linear response in r2SCAN gives Hf6NbN8 (Fm-3m) a λ of 0.98.
HSE gives orthorhombic CdSn₂O₅ (Cmcm) a theoretical minimum direct band gap of 2.32 eV, a ρ of 6.38 g/cm^3 and an energy relative to competing phases of 73 meV per atom.
r2SCAN+rVV10 predicts that monoclinic Zn₄Sn₂SeS₃Cl₈ (Pm) has a theoretical E_P at the smallest direct gap of 0.00 eV.
G₀W₀@r2SCAN predicts that trigonal Ba₂In₃GaP₄ (P3m1) (start: r²SCAN, carriers: holes) has a hole mass m_h at the G_0W_0 level (min. over directions) of 0.08 mₑ, a G0W0 hole effective mass along the heaviest direction of 0.45 mₑ, an assured G0W0 hole DOS effective mass of 0.24 mₑ, a G₀W₀ valence-band complexity factor of 1.6 and an assured hole complexity factor (G0W0) of 1.6.
r²SCAN predicts that tetragonal TiCo₄Be₃ (P4/mmm) has a B_0 of 209 GPa.
r²SCAN predicts that a (101̄0)-oriented trigonal Mo₄N₂H surface (P3̄m1) has a surface energy per unit area of 2.82 J/m^2.
phonons alone in r2SCAN, at 300 K gives MnP-type PdSi (Pnma) an electron mean free path λ at 300 K (r2SCAN) of 9.6 nm.
Boltzmann equation in r2SCAN predicts that GaAl4As5 (P21) (temperature: 300) has an orientationally averaged κ_lat at 300 K from r2SCAN of 38.4 W m⁻¹ K⁻¹, a lattice thermal conductivity along the least conductive direction at 300 K (BTE, r2SCAN) of 36.47 W m⁻¹ K⁻¹, a κ_ph anisotropy ratio (max/min, 300 K, r2SCAN-BTE) of 1.11, an average relative linewidth ⟨Γ/ω⟩ at 300 K from the r2SCAN phonon Boltzmann equation of 0.30 % and an off-diagonal fraction κ_OD/κ_L at 300 K (BTE, r2SCAN) of 1.00 %.
r2SCANh predicts that orthorhombic GaSi₄As (P2₁2₁2₁) has a mean atomic volume of 21.6 Å^3/atom.
r²SCAN gives the (11-20) surface of Sc3Au3SnGe2 (P3m1) a surface energy per unit area of 1.47 J/m^2.
r2SCAN+rVV10 predicts that orthorhombic MoI₃ (Pmmn) has a formation energy per atom of -0.37 eV per atom. Measurements on MoI3 (phase not stated) find a formation enthalpy of -0.293 eV/atom.
GGA-PBEsol gives Cd4InO5 (I4/m) a modulus of rigidity of 43 GPa and a modulus of elasticity of 116 GPa.
r²SCAN predicts that monoclinic Ti₄NbN₅ (C2/m) has a mean atomic volume of 9.7 Å^3/atom.
r²SCAN gives a (010)-oriented orthorhombic Sc₅As₄Te surface (Immm) a vacuum work function of 3.79 eV.
r²SCAN predicts that rhombohedral Ti₃Mn₄FeCo₄Ge₄ (R3m) has a B_0 of 156 GPa.
r²SCAN predicts that Sc2BiSb (R-3m) has a net magnetic moment μ of 0.00 μB per atom.
r²SCAN gives orthorhombic NaAgSbAs (Pna2₁) (temperature: 300) a max. principal κ_L (300 K, BTE, r2SCAN) of 0.97 W m⁻¹ K⁻¹, an average lattice thermal conductivity κ_L at 300 K without isotope scattering (Boltzmann transport equation, r2SCAN) of 0.78 W m⁻¹ K⁻¹, a 4ph scattering rate Γ_4ph normalised by the total rate for heat-carrying modes at 300 K (BTE with r2SCAN force constants) of 8.4 %, a phonon mean free path at 50% cumulative lattice thermal conductivity at 300 K (BTE, r2SCAN) of 26.8 nm, a lattice thermal conductivity along the a axis at 300 K from the Boltzmann transport equation with r2SCAN of 0.62 W m⁻¹ K⁻¹ and a r2SCAN lattice thermal conductivity κ_L in the b direction at 300 K from the phonon Boltzmann equation of 0.73 W m⁻¹ K⁻¹.
HSE predicts that cubic K₂PbUO₆ (Fm3̄m) has a formation energy per atom of -2.16 eV per atom.
GGA-PBEsol gives a (101)-oriented monoclinic Ca₅Sm₂Rh surface (P2₁/m) a vacuum work function of 2.90 eV.
G₀W₀@r2SCAN gives cubic AgTe (Fm3̄m) an inelastic lifetime τ of 2 eV electrons in the G0W0 approximation of 17.7 fs, a G0W0 electron inelastic mean free path at 2 eV of 19.4 nm, a G0W0 electron inelastic mean free path at 5 eV of 3.1 nm, a τ_h at 2 eV (G₀W₀) of 3.2 fs and a hole IMFP at 2 eV (G0W0) of 2.5 nm.
r2SCAN+rVV10 predicts that a (001)-oriented monoclinic LiY₃MgAs₄ surface (P2/m) has a surface energy per unit area of 0.71 J/m^2.
r²SCAN gives a (101̄0)-oriented hexagonal NaNbTe₂ surface (P6₃/mmc) a vacuum work function of 3.55 eV.
r²SCAN gives rhombohedral Na₂Pt₃P (R3̄m) a mean atomic volume of 16.3 Å^3/atom.
perturbation theory (r2SCAN) predicts that rhombohedral CdAlSbTe (R3m) has a high-frequency dielectric constant ε_∞ used in the AMSET calculation of 9.0.
r2SCAN+rVV10 gives Hf10CuGa2Sb5 (Cm) a net magnetic moment μ of 0.00 μB per atom.
r2SCAN, for the best-conducting or the mean polarisation gives orthorhombic CoGaAl (Pnma) (remark: above a zero of ε1 at 2.16 eV that is too damped to count) a ħω_p of the lowest plasmon (most conductive polarisation or polarisation average) of 16.98 eV.
r²SCAN gives a (011)-oriented monoclinic Ti₄GeSi₃ surface (P2₁/m) a vacuum work function of 4.11 eV.
G₀W₀@r2SCAN, with spin-orbit coupling where it matters, at 300 K predicts that orthorhombic Sc₂S₃ (Fddd) has a hole DOS effective mass (G0W0) of 1.23 mₑ.
HSE predicts that rhombohedral YSbO₃ (R3̄) has a mean atomic volume of 26.1 Å^3/atom.
r²SCAN predicts that orthorhombic CsTi₆Ge₆Te₆ (Fmmm) has an electrical resistivity of a square nanowire 8 nm wide at 300 K (r2SCAN) of 25.2 μΩ-cm.
r²SCAN predicts that a (102)-oriented tetragonal Zn₂AuAlTe₄ surface (I4̄2m) has a surface energy per unit area of 0.27 J/m^2.
HSE predicts that cubic HfNiGe (F4̄3m) has a theoretical minimum direct band gap of 1.69 eV.